DFT results

Task: estimate the optB88-vdW//r2SCAN+rVV10 result for the reaction O-H* + MoO2Br2 → O-MoOBr2(OH)* on SiOCH, modeled as methylated amorphous SiO2 with 2.8 Si-CH3 and 1.4 OH per nm² (A = 1.45 nm² per cell) (remark: not checked against measurements; one patch of a glass that a learned potential made; the slab may have a lower form).
Answer: adsorbed-product state energy with respect to the isolated reactants -0.55 eV

Task: estimate the r2SCAN+rVV10//rev-vdW-DF2 result for the reaction NHNH* → 2 NH* on N-terminated ε-TaN(10-11) (remark: not checked against measurements).
Answer: ΔrE for separately adsorbed species -2.06 eV

Task: estimate the rev-vdW-DF2 result for the loss of SiI2 from adsorbed cyclo[CH(SiI2)CHCHCHCH] to give Cp(ads) and SiI2(ads) on hexagonal MoSi2(10-11) terminated by silicon (remark: this method missed its lab check; the surface itself rearranges).
Answer: activation energy from the adsorbed reactant 0.84 eV

Q: What does HSE06 on r2SCAN geometries give for a Ga atom (bonded to 4 O; 3.94 Å from the defect) at an O vacancy (charge 0; the missing O was bonded to 2 In and 1 Ga; nearest metals Ga at 1.5 Å, In at 1.8 Å, In at 2.4 Å, Zn at 3.2 Å and Zn at 3.2 Å) in InGaZnO4 quenched into the amorphous state at 3 K ps⁻¹ (remark: such values missed their lab check; a learned potential made the glass)?
A: The C_Q (e²qQ/h) of ⁷¹Ga is -3.2 MHz.

Task: estimate the a mean-field microkinetic model on RPBE//rev-vdW-DF2 (worse than guessing on published processes) result for thermal ALD of Mo3Si on Si-terminated Mo3Si(110) from MoH2Cp2, then SiH2Cl2 (doses: 10 Pa for 2 s then 100 Pa for 10 s, with 5 s purges) (remark: this model missed its lab check; growth from the precursor alone may be false; the model has no sink for the precursor's carbon, so any that stays limits growth; some by-products' volatility is assumed; no growth of Mo3Si, with solid SiC favoured; that may be false, as this functional puts deposition too far uphill).
Answer: net number of Mo atoms deposited per unit area per cycle at 400 °C 0.00 atoms/nm² and net number of Si atoms deposited per unit area per cycle at 400 °C 0.00 atoms/nm²

Q: What does r2SCAN+rVV10 give for cubic rocksalt (B1) AlN doped with silicon on 18.8% of the cation sites, charge-balanced by vacancies on 6.25% of the cation sites (0 GPa, Al36Si9N48 quasirandom supercell, single configuration)?
A: The mean Bader net atomic charge on aluminum is 2.54 e, the mean Bader net atomic charge on silicon is 3.16 e and the mean Bader net atomic charge on nitrogen is -2.50 e.

Q: What does r2SCAN+rVV10 give for a loss peak (mostly the Si-H stretch of SiH bonded to three Si; the lower in wavenumber of 2 such) in the infrared difference spectrum (after less before, reacting groups only, field normal to the surface, 20 cm-1 line width) of the step SiH2CH3* → SiH* + CH4(g) (at two bonded surface atoms (Si-SiH2CH3 and Si-H)) on otherwise H-terminated Si(110) (in-plane cell area of 1.3 nm²) (remark: not checked against measurements; this method's intensities are noisy on Si and Ge, and weak ones by twofold or more; the product may have lower forms)?
A: The loss of infrared intensity per cell, expressed as that of a single line of equal height is 5.7 km/mol.

Task: estimate the r2SCAN + T-matrix and Boltzmann transport result for the arsenic monovacancy (V_As) in gallium arsenide (charge state +3, free-carrier scattering neglected, defect concentration 1 × 10²⁰ cm⁻³) (remark: this method missed its lab check on dopants that give free carriers; the defect's scattering is probably a little low; a lower structure may have been missed; this charge state may not be the stable one).
Answer: lattice thermal conductivity (T = 300 K, boundary mean free path Λb = 20 nm) 4.45 W m⁻¹ K⁻¹, lattice thermal conductivity (T = 300 K, boundary mean free path Λb = 100 nm) 7.32 W m⁻¹ K⁻¹ and lattice thermal conductivity (T = 300 K, boundary mean free path Λb = 1000 nm) 10.8 W m⁻¹ K⁻¹

Q: What does RPBE//rev-vdW-DF2 give for the molybdenum (321) surface with adsorbed OH (in-plane cell area 1.11 nm²)?
A: The average formation energy per adsorbate at a coverage of 12.6 nm⁻², relative to gas-phase H2O and H2 is -0.83 eV and the average formation energy per adsorbate at a coverage of 14.4 nm⁻², relative to gas-phase H2O and H2 is -0.75 eV.

Q: What does PBE0-D3(BJ)/SMD//B3LYP-D4 with no outer waters give for the aqueous conversion of [Mn(O2)(H2O)4]⁺ (distorted octahedral, quintet, ligand bound by 2 O) to [Mn(O2)(H2O)5]⁺ (pentagonal bipyramidal, quintet, ligand bound by 2 O) (balanced by liquid water; ligand, in any protonation state: peroxide) (remark: not checked against measurements; spin-contaminated)?
A: The ΔG° at 25 °C is 14.6 kJ/mol.

Task: estimate the HISS result for Au_i in corundum (aluminum oxide) (μ_tot(q = +2) = 1 μB, μ_tot(q = +1) = 0 μB) (remark: the same atoms are lower as another defect; it has rearranged away from the named sites; this method missed its lab check).
Answer: ε(2+/1+) − Ev 3.53 eV and Ec − ε(2+/1+) 5.92 eV

Task: estimate the rev-vdW-DF2 result for freestanding 1T-ZrSe2 monolayer with one H adatom (remark: a shallow level, mostly set by the cell's size; depends on the cell's size; such values missed their lab check).
Answer: ε(1+/0) − Ev 0.29 eV, donor ionization energy (1+/0) 0.17 eV and (+1/0) charge transition level relative to the vacuum level -5.48 eV